{"formula": "In₅Sn", "sg": "R32, No. 155", "case": "(101̄0) facet, 4.9-Å-thick slab", "xc": "DFT-HSE06", "theoretical band gap [eV]": 0.00}
{"formula": "W₂MoSiC₄", "sg": "P3m1, No. 156", "case": "(112̄0) facet, 6.2-Å-thick slab", "xc": "DFT-r2SCAN", "remark": "doubtful: the cells may differ in a second way, such as a distortion that only some of them made, so their differences needn't come from the stated change", "mean distance to the nearest neighbour [Å]": 1.942, "distance between the film's outermost nuclei [Å]": 4.503}